Task: estimate the MACE-MPA-0 (machine-learned potential) result for tetragonal Cd2SiTe4 (space group I-42m, No. 121).
Answer: frequency of the lowest Γ-point optical mode (negative values denote imaginary frequencies) 40.06 cm-1

Task: estimate the MACE-MPA-0 (machine-learned potential) result for trigonal Fe2Al2Si (space group P-3m1, No. 164).
Answer: frequency of the lowest Γ-point optical mode (negative values denote imaginary frequencies) 149.8 cm-1

Task: estimate the SevenNet-0 (machine-learned potential) result for orthorhombic SrBF5 (space group Pmn2_1, No. 31).
Answer: frequency of the lowest Γ-point optical mode (negative values denote imaginary frequencies) 42.45 cm-1

Task: estimate the PET-OMAD-S (machine-learned potential) result for tetragonal AgCuHgHfS4 (space group I-4, No. 82).
Answer: frequency of the lowest Γ-point optical mode (negative values denote imaginary frequencies) 36.87 cm-1